Calculated properties

## ordered Mg$_{0.2}$Zn$_{0.8}$Te (space group I-4m2)
PBEsol results
ΔH$_f$: -0.47 eV per atom

## Ni$_3$Fe$_6$Si$_2$Ge (space group Imm2)
PBEsol results
ΔH$_f$: -0.28 eV per atom

## Mo$_2$PtS$_3$Se$_3$ (space group P3m1)
rVV10 results
ΔH$_f$: -0.44 eV per atom

## ordered In$_{0.75}$Al$_{0.25}$As$_{0.5}$Sb$_{0.5}$ (space group Cmm2)
PET-OMAD-S (machine-learned potential) results
ΔH$_f$: -0.15 eV per atom

## ordered K$_2$S$_{0.5}$Se$_{0.5}$ (space group P4/mmm)
mBEEF results
ΔH$_f$: -1.26 eV per atom

## PdLiKF$_6$ (space group P312)
r²SCAN results
ΔH$_f$: -2.30 eV per atom

## Al2NP (space group R3m)
PET-OMat-S (machine-learned potential) results
ΔH$_f$: -0.71 eV per atom

## ordered Ba$_{0.25}$Sr$_{0.75}$CuSb (space group C2/m)
r²SCAN+SOC results
remark: doubtful: it includes the strain energy of another functional's geometry
ΔH$_f$: -0.83 eV per atom

## InSnGaF6 (space group P3)
LDA results
ΔH$_f$: -2.53 eV per atom

## PbTiBa$_2$O$_6$ (space group Fm-3m)
HSE06 results
remark: doubtful: it includes the strain energy of another functional's geometry
ΔH$_f$: -2.45 eV per atom

## tetragonal LuP2O4Cl (space group P4/mmm)
r²SCAN results
ΔH$_f$: -1.72 eV per atom

## iron palladium (space group I4$_1$/amd)
PET-OMat-S (machine-learned potential) results
ΔH$_f$: -0.02 eV per atom

## MgBaNF (space group P4/nmm)
rev-vdW-DF2 results
ΔH$_f$: -1.86 eV per atom

## Al$_2$GaPSb$_2$ (space group P3m1)
PBEsol results
ΔH$_f$: -0.15 eV per atom

## Mg2NiZn (space group Fm-3m)
LDA results
ΔH$_f$: -0.11 eV per atom

## Ti2RuMoN2 (space group Imm2)
PBEsol results
ΔH$_f$: -0.88 eV per atom

## AlGa3O4F4 (space group P-6m2)
LDA results
ΔH$_f$: -2.70 eV per atom

## SnLu$_3$C (space group Pm-3m)
LAK results
ΔH$_f$: -0.68 eV per atom

## PtTi$_2$ScN (space group I4/mcm)
rev-vdW-DF2 results
remark: doubtful: it includes the strain energy of another functional's geometry
ΔH$_f$: -1.44 eV per atom

## RbMg$_4$P$_2$Bi (space group R-3m)
SOGGA results
ΔH$_f$: -0.43 eV per atom

## Ni$_2$CuCa$_2$ (space group Immm)
PBEsol results
ΔH$_f$: -0.13 eV per atom

## NaPS$_3$ (space group Immm)
LDA results
ΔH$_f$: -0.61 eV per atom

## ScLaAs (space group P4/nmm)
r²SCAN results
ΔH$_f$: -1.17 eV per atom

## ordered Cd$_{0.4}$Zn$_{0.6}$O (space group R3m)
LDA results
remark: doubtful: it includes the strain energy of another functional's geometry
ΔH$_f$: -1.46 eV per atom